ScAs/AlSb (110) was studied in r²SCAN with HSE06 band edges (remark: this method failed a lab check: a barrier's change between two contacts on one III–V crystal; this method failed a lab check: a barrier's change between two nitrides or other such compounds on Si or Ge), where its electron barrier equals 1.23 eV and its hole barrier equals 0.34 eV.
Within r²SCAN with hybrid band edges, amorphous B$_{0.6}$Si$_{0.4}$O$_{1.46}$N$_{0.16}$ in contact with 4H-SiC (remark: a learned potential made the glass; this method failed a lab check: barrier for electrons) is found to have an electron barrier of 3.603 eV.
Within r²SCAN+rVV10 with HSE06 band edges, Pm-3n Nb3Pt(100) on F-43m BeTe(110) (remark: this method failed a lab check: a barrier's change between two metals on one substrate) is found to have an electron barrier of 1.32 eV and a hole barrier of 1.06 eV.
WTe$_{2}$ (001) (Pmn2$_{1}$)/BeO (10$\bar{1}$0) (P6$_{3}$mc) was studied in r²SCAN+rVV10 with HSE06 band edges (remark: this method failed a lab check: a barrier's change between two metals on one substrate), where its electron barrier equals 5.55 eV and its hole barrier equals 4.04 eV.
Within r²SCAN with HSE06 band edges, NbIr/H-terminated diamond (111) (remark: this method failed its lab check) is found to have an electron barrier of 4.31 eV and a hole barrier of 0.99 eV.
Within r²SCAN with HSE06 band edges, TaRu/GaAs (110) (remark: this method failed its lab check) is found to have an electron barrier of 0.61 eV and a hole barrier of 0.62 eV.
Within DFT-r2SCAN, zirconium substitution for nickel at the NiSi$_{2}$(110)/Si(110) interface (1.59×10¹⁴ per cm²) (remark: another sort of site lies lower; an idealized interface; this method failed its lab check) is found to have an electron barrier of 0.16 eV and a hole barrier of 0.62 eV.
Within r²SCAN with HSE06 band edges, BeCu/ZnO (0001) (remark: this method failed its lab check) is found to have an electron barrier of -0.95 eV and a hole barrier of 3.45 eV.
ScRh/AlN (0001) was studied in r²SCAN with HSE06 band edges (remark: this method failed its lab check), where its electron barrier equals 2.74 eV and its hole barrier equals 2.86 eV.
WP$_{2}$ (010) (Cmc2$_{1}$)/SrZn$_{2}$As$_{2}$ (10$\bar{1}$1) (P$\bar{3}$m1) was studied in r²SCAN+rVV10 with HSE06 band edges (remark: this method failed a lab check: a barrier's change between two metals on one substrate), where its electron barrier equals 0.77 eV and its hole barrier equals 0.31 eV.
P63/mmc La(0001) on Cmc21 Mg2PN3(100) was studied in r²SCAN+rVV10 with HSE06 band edges (remark: this method failed a lab check: a barrier's change between two metals on one substrate), where its electron barrier equals 2.68 eV and its hole barrier equals 2.47 eV.
Within r²SCAN with hybrid band edges, amorphous Y$_{2}$Zr$_{2}$O$_{7}$ in contact with single-layer WSe$_{2}$ (remark: a learned potential made the glass; this method failed its lab check) is found to have an electron barrier of 1.935 eV and a hole barrier of 2.029 eV.